Simulation summary

[PBEsol ΔSCF on r²SCAN+rVV10 geometries] amorphous HfO2 with 6.7 OH per nm², surface Hf atom (bonded to 6 O, and to N of the adsorbate; 3.2 Å below the adsorbate-free surface's top heavy atom) beside intact adsorbed pyridine, coverage 0.84 per nm² (remark: its lab check passed, but had no case like this; one small patch, and a learned potential made the glass; its calibration, in a metal, may not carry over; less sure for a transition metal in a compound): Hf 4f7/2 core ionization energy (relative to the vacuum level of the surface with no adsorbate, calibrated using one experimental peak) = 20.42 eV